With harmonic transition-state theory on RPBE//rev-vdW-DF2, we obtain for the reaction Mo(PhEt)2* + O* → Mo(PhEt)* + cyclo[C(CH2CH3)(O)CHCHCHCHCH]* on Mo(110) (PhEt: ethylbenzene) (remark: the path may rise further; only an estimate, as no saddle converged) a log10 of the forward rate constant in s⁻¹ (200 °C, per site at unit coverages) of -2.2, a log10 of the forward rate constant in s⁻¹ (300 °C, per site at unit coverages) of 0.3, a log10 of the forward rate constant in s⁻¹ (400 °C, per site at unit coverages) of 2.1 and a log10 of the backward rate constant in s⁻¹ (300 °C, per site at unit coverages) of -5.6.